## NiRu<sub>3</sub>Y<sub>2</sub> in R-3m, neutral H interstitial defect, 24-atom host supercell, chemical potentials taken from the elemental phases
PET-OMat-S (machine-learned potential) results
formation energy: 0.12 eV

## Na3CaLuSe4 in P-43m, neutral Na-on-Ca antisite, 36-atom cell, from the pure elements
PBEsol results
formation energy: 2.05 eV